compound; space group; functional; remark; E_form [eV per atom]
rhombohedral Ta2Si3C3Sn2; R3m, no. 160; rev-vdW-DF2; -; 0.51
La2Pd2ZnSn; Pc; RPBE; doubtful: it includes the strain energy of another functional's geometry; -0.66